Simulation summary

When the (110) surface of NiGaSi in F-43m (no spin) is calculated with DFT (r2SCAN), the surface energy is 1.5 J m⁻².
We ran DFT (r2SCAN) on the (110) surface of Pt3AgSn6 in I4/mmm and found that its surface energy is 0.6 J m⁻².
When the (310) surface of molybdenum mononitride in Pm-3m is calculated with DFT (r2SCAN), the surface energy is 2.1 J m⁻².
When the (10-14) surface of WMoSe2S2 in P-6m2 is calculated with r2SCAN+rVV10 (remark: may be polar), the surface energy is 1.2 J m⁻².
We ran DFT (r2SCAN) on the (010) surface of MgSi2O5 in Pbcn and found that its surface energy is 0.8 J m⁻².
When the (10-10) surface of La3Ni2PtAl3 in P-62m (no spin) is calculated with DFT (r2SCAN), the surface energy is 1.1 J m⁻².
When the (100) surface of Cu2Ti5O12 in P2/c is calculated with r2SCAN+U+rVV10, the surface energy is 0.7 J m⁻².
We ran r2SCAN+U on the (010) surface of CdNiSi2O6 in C2/c and found that its surface energy is 0.9 J m⁻².
When the (010) surface of Zn8Ga3CrO8N4 in P1 is calculated with DFT (r2SCAN), the surface energy is 1.2 J m⁻².
We ran r2SCAN+rVV10 on the (100) surface of Sb(N3)3 in P-1 and found that its surface energy is 0.2 J m⁻².
When the (0001) surface of MgPdTeO6 in P321 is calculated with DFT (r2SCAN), the surface energy is 1.2 J m⁻².
When the (01-1) surface of KNaCuSi4O10 in P-1 is calculated with DFT (r2SCAN), the surface energy is 0.5 J m⁻².
When the (101) surface of PbLa7GaAl7O24 in P1 is calculated with DFT (r2SCAN), the surface energy is 1.4 J m⁻².
When the (10-11) surface of AgSO3 in P321 is calculated with r2SCAN+rVV10 (remark: may be polar), the surface energy is 0.4 J m⁻².
We ran r2SCAN+rVV10 on the (110) surface of Sr2BeSb2 in Pnma and found that its surface energy is 0.7 J m⁻².
When the (411) surface of Th3Ni3Sb4 in I-43d (no spin) is calculated with DFT (r2SCAN) (remark: may be polar), the surface energy is 1.4 J m⁻².
We ran DFT (r2SCAN) on the (10-11) surface of Ca2Pd6Si in R-3m and found that its surface energy is 1.3 J m⁻².
When the (20-1) surface of KNa11BiNb3O16 in Cm is calculated with DFT (r2SCAN) (remark: may be polar), the surface energy is 0.8 J m⁻².
We ran DFT (r2SCAN) on the (011) surface of Ti3GaN in Cmcm and found that its surface energy is 2.1 J m⁻².
We ran DFT (r2SCAN) on the (021) surface of CrB-type HfAl in Cmcm and found that its surface energy is 2.0 J m⁻².
When the (0001) surface of Ba23HgSb8(BO3)8 in P3m1 is calculated with DFT (r2SCAN), the surface energy is 0.5 J m⁻².
We ran DFT (r2SCAN) on the (111) surface of Zr2VMnGe2 in P-4m2 and found that its surface energy is 1.6 J m⁻².
When the (221) surface of Zr4Pt5Sn4 in P-43m is calculated with DFT (r2SCAN), the surface energy is 1.5 J m⁻².
When the (001) surface of GeTe3 in Pmm2 is calculated with r2SCAN+rVV10, the surface energy is 0.3 J m⁻².
We ran DFT (r2SCAN) on the (101) surface of Ta4Re3Pd in P4/mmm and found that its surface energy is 3.1 J m⁻².
We ran DFT (r2SCAN) on the (010) surface of Cu2Ti2O5 in P-1 and found that its surface energy is 0.4 J m⁻².
When the (150) surface of TaNiB in Cmcm (no spin) is calculated with DFT (r2SCAN), the surface energy is 3.1 J m⁻².
We ran DFT (r2SCAN) on the (21-34) surface of Ca3IrO6 in R-3 and found that its surface energy is 1.1 J m⁻².
We ran DFT (r2SCAN) on the (10-11) surface of tantalum phosphide in P63/mmc and found that its surface energy is 2.2 J m⁻².
We ran DFT (r2SCAN) on the (113) surface of ordered Mg0.5Cd0.5S in P-4m2 and found that its surface energy is 0.7 J m⁻².
When the (0001) surface of K8Gd8O13N3H3 in R-3m is calculated with DFT (r2SCAN) (remark: may be polar), the surface energy is 1.0 J m⁻².
When the (211) surface of Li4Ir7As6 in Im-3m is calculated with DFT (r2SCAN), the surface energy is 1.4 J m⁻².